Compound  Space group  System  Method  Atomic volume [A^3/atom]
intermetallic RuNi2Cu3  Pm  (010) in-plane biaxial strain of -1%  MACE-MPA-0 (machine-learned potential)  12
intermetallic CrMoRu6  P-6m2  ε_[11-20] = +2%, uniaxial  MACE-MPA-0 (machine-learned potential)  14
ZnCdHg4S2Se4  Cm  -  vdW-DF2  31
GaAl3BAs5  R3m  R3m-type order, 21% pairs of dissimilar atoms  PBEsol  21